Computed values

At the PET-MAD-S 1.6 (machine-learned potential) level, La2ZnCdSi2 [Imm2] (1 + 1 superlattice) shows a ΘD (elastic) of 279.9 K. According to SevenNet-0 (machine-learned potential), CoPt2W [#40] has a ΘD (elastic) of 242.4 K. According to EAM (force field), Pd2Pt2CoNi [P4mm] (1 + 1 superlattice) has a ΘD (elastic) of 290.9 K. According to DFT-PBEsol, LaYAl2O6 [P4/mmm] (1 + 1 superlattice) has a ΘD (elastic) of 732.0 K. At the PET-OMat-S (machine-learned potential) level, Ti2Co2SiGe [P21/m] (2 + 2 superlattice) shows a ΘD (elastic) of 501.8 K. According to DFT-PBEsol, GeNSr [#129] has a ΘD (elastic) of 323.8 K. At the DFT (r2SCAN) level, Mo2SiGe3 [Amm2] shows a ΘD (elastic) of 591.0 K. At the DFT-PBEsol level, Ti4CdAu [P4/mmm] (1 + 1 superlattice) shows a ΘD (elastic) of 310.2 K. At the DFT-PBEsol level, AuGaNiPt [#129] (superlattice, 1/1 stacking) shows a ΘD (elastic) of 251.6 K. At the PET-OMAD-S (machine-learned potential) level, CdHg2MgSe4 [#25] shows a ΘD (elastic) of 161.7 K. At the SevenNet-0 (machine-learned potential) level, Ir5Ta [#65] shows a ΘD (elastic) of 231.5 K. At the PET-OMAD-S (machine-learned potential) level, Ge3Pt4SiTa2Zr2 [#6] (superlattice, 1/1 stacking) shows a ΘD (elastic) of 298.4 K. According to PET-OMAD-S (machine-learned potential), Cu2InSn [#187] (superlattice, 1/1 stacking) has a ΘD (elastic) of 228.2 K. At the DFT-PBEsol level, Zr2SnPt [C2/m] (2 + 2 superlattice) shows a ΘD (elastic) of 251.6 K. According to SevenNet-l3i5 (machine-learned potential), CMgZn [#216] (superlattice, 1/1 stacking) has a ΘD (elastic) of 573.1 K. At the PET-MAD-S 1.6 (machine-learned potential) level, In2IrSn2 [#41] (superlattice, 1/1 stacking) shows a ΘD (elastic) of 237.8 K. According to DFT-PBEsol, Bi2LuO8Y [#2] (superlattice, 2/2 stacking) has a ΘD (elastic) of 366.3 K. According to MACE-MPA-0 (machine-learned potential), IrPtSi2 [Pmc21] (1 + 1 superlattice) has a ΘD (elastic) of 360.0 K. According to DFT-PBEsol, BMoW [#127] (superlattice, 1/1 stacking) has a ΘD (elastic) of 504.6 K. At the MACE-MPA-0+D3(BJ) (machine-learned potential) level, CuAgO3 [C2] (1 + 1 superlattice) shows a ΘD (elastic) of 332.1 K. According to hybrid DFT (HSE06), AsCa2PPb2 [#99] has a ΘD (elastic) of 213.9 K. At the PET-OMat-S (machine-learned potential) level, Ca3S4SeSr3Te [#1] (superlattice, 1/1 stacking) shows a ΘD (elastic) of 318.4 K. At the DFT-PBEsol level, SrPt3C [P4mm] shows a ΘD (elastic) of 264.9 K. At the MACE-MPA-0 (machine-learned potential) level, Hf3Nb3Si2 [#155] (superlattice, 1/1 stacking) shows a ΘD (elastic) of 349.8 K.